{"compound": "a-InGaZnO4 obtained at a quenching rate of 3 K ps⁻¹", "system": "In atom (with a share of the trapped electrons; neighbours O at 2.13, 2.14, 2.16, 2.32 and 2.38 Å; nearest metal In at 2.95 Å; 2.51 Å from the defect) at interstitial H (charge -1; as a hydroxyl; nearest metals In at 2.5 Å, Zn at 2.6 Å, In at 2.6 Å, Ga at 2.8 Å and Zn at 2.8 Å)", "method": "HSE06 on r2SCAN geometries", "remark": "such values missed their lab check, which had only other elements; a learned potential made the glass; it may ionize in a larger cell; metals trap two of the electrons, and in HSE06 such forms are almost never as stable as charge +1", "¹¹⁵In NMR quadrupolar coupling parameter C_Q [MHz]": 285, "electric-field-gradient (EFG) asymmetry η": 0.66}
{"compound": "amorphous In-Ga-Zn oxide (In:Ga:Zn = 3:1:2)", "system": "In atom (bonded to 5 O; 3.99 Å from the defect) at an O vacancy holding one H (charge +1; as H on metal; the missing O was bonded to 1 In, 1 Ga and 2 Zn; nearest metals Zn at 2.0 Å, Zn at 2.0 Å, In at 2.5 Å, Ga at 2.9 Å and Ga at 3.2 Å)", "method": "HSE06 on r2SCAN geometries", "remark": "such values missed their lab check, which had only other elements; a learned potential made the glass", "¹¹⁵In NMR quadrupolar coupling parameter C_Q [MHz]": 191}